formula	space group	system	functional	electron work function [eV]
Au4Cu	R-3m, #166	(10-11) slab, slab thickness = 10.1 Å	DFT (r2SCAN)	5.0